According to hybrid DFT (HSE06), Cs2CdPdCl6 in I4/mmm has a calculated least direct gap of 2.26 eV.

According to DFT (r2SCAN), potassium hexabromoosmate(IV) in I4/mmm has a formation energy of -1.06 eV per atom.

At the DFT (PBE) level, Ta2TcFe in Fm-3m shows a largest atomic moment of 1.22 μB, a magnetisation of 0.00 T, a size of the spin polarisation at Fermi level of 0.0 % and a lead of parallel spins over the best other order of -13 meV per magnetic atom.

At the hybrid DFT (HSE06) level, TlPt2S3 in R-3m shows a calculated band gap of 1.53 eV.